Simulation summary

Crystal & Case & Functional & Remark & Result \\
\hline
clean strained-Si (001) surface (2×1, −3.0% in-plane strain) & reaction Si2H6(g) → Si2H5* + H* (dissociative adsorption) at the two atoms of one dimer (bare Si and bare Si), 2.22 nm² supercell & HSE06-D3(BJ)//r²SCAN+rVV10 & r2SCAN+rVV10 missed its lab check on barriers & forward reaction barrier from the adsorbed state 0.22 eV; TS energy vs. separated reactants -0.62 eV; reverse activation energy 2.08 eV; overall energy barrier (largest rise from any state to a later one) 0.22 eV \\
α-cristobalite SiO$_{2}$(101) with 4.9 Q3 silanols (single Si-OH) per nm² & reaction O-H* + Hf(NEtMe)4 → O-Hf(NEtMe)3* + HNEtMe (first ligand exchange), 1.63 nm² supercell & HSE06-D3(BJ)//r²SCAN+rVV10 & r2SCAN+rVV10 missed its lab check on barriers; a barrierless path may exist; a lower path may exist & forward reaction barrier from the adsorbed state 0.03 eV; TS energy vs. separated reactants -1.27 eV \\
H-covered Si(001)-2×1 & reaction Si2H6(g) + H* → SiH3* + SiH4(g) (exchange with a surface group; the molecule's Si atom gives one of its own H atoms to the leaving group, and takes the surface's) at a surface Ge atom next to Si, 2.36 nm² supercell & ωB97M-V//r²SCAN+rVV10 with a CCSD(T) cluster correction & not checked against measurements; a higher saddle may lie on the way & forward reaction barrier from the adsorbed state 2.09 eV; TS energy vs. separated reactants 1.60 eV; reverse activation energy from an intermediate 2.37 eV; overall reaction barrier, maximum energy rise from any state to a subsequent state, including product desorption 2.09 eV \\
H-covered 4H-SiC(0001) with bilayer steps & reaction H(g) + H* → H2(g) (abstraction by a radical) at a surface C atom at a step's edge, 2.62 nm² cell & r²SCAN+rVV10 & this method missed its lab check on barriers & forward reaction barrier from the adsorbed state 0.20 eV; TS energy vs. separated reactants 0.11 eV; reverse activation energy from the adsorbed products 0.41 eV; overall reaction barrier, maximum energy rise from any state to a subsequent state, including product desorption 0.20 eV \\
β-Si$_{3}$N$_{4}$(0001) at surface densities of 6.0 F nm⁻² and 6.0 NH nm⁻² & etch step (*N)2(*NH)SiF + HCl(g) → (*N)2SiClF···*NH2 (HCl adding across the Si-N back bond (to *NH)), cell area 1.50 nm² & HSE06-D3(BJ)//r²SCAN+rVV10 with a ωB97M-V cluster correction & r2SCAN+rVV10 missed its lab check on barriers & ΔE‡ relative to the adsorbed reactants 1.39 eV; E$_{TS}$ (relative to separated reactants) 1.13 eV; reverse activation energy 0.27 eV; overall energy barrier (largest rise from any state to a later one) 1.39 eV \\
hydroxylated (0001) surface of α-Al$_{2}$O$_{3}$ with a bridging OH density of 15.3 nm⁻² & reaction O-H* + GaEt3 → O-GaEt2* + C2H6 (first ligand exchange), 1.37 nm² supercell & RPBE//r²SCAN+rVV10 & r2SCAN+rVV10 missed its lab check on barriers; a higher saddle may lie on the way; a lower path may exist & forward reaction barrier from the adsorbed state 1.38 eV; TS energy vs. separated reactants 1.79 eV; reverse activation energy from the adsorbed products 2.16 eV; overall reaction barrier, maximum energy rise from any state to a subsequent state, including product desorption 1.79 eV \\
amorphous HfO$_{2}$ with 6.7 OH groups per square nanometer & reaction O-H* + Hf(NMe2)4 → O-Hf(NMe2)3* + HNMe2 (first ligand exchange), 1.19 nm² supercell & r²SCAN+rVV10 & this method missed its lab check on barriers; a barrierless path may exist; a lower path may exist; one patch of a glass that a learned potential made & forward reaction barrier from the adsorbed state 0.38 eV; TS energy vs. separated reactants -1.81 eV; reverse activation energy from the adsorbed products 1.36 eV; overall reaction barrier, maximum energy rise from any state to a subsequent state, including product desorption 1.08 eV \\
clean (110) surface of tungsten & reaction C11H19O2* + H2O → Hthd + OH* at a full inhibitor layer of 2,2,6,6-tetramethyl-3,5-heptanedione (enol) (bound by Hthd → C11H19O2* + ½ H2; 1.3 per nm²), surface cell area 1.48 nm² & optB88-vdW//r²SCAN+rVV10 & r2SCAN+rVV10 missed its lab check on layers' densities and losses; a higher saddle may lie on the way & transition-state energy relative to the adsorbed state 0.59 eV; apparent activation energy relative to the separated reactants 0.02 eV \\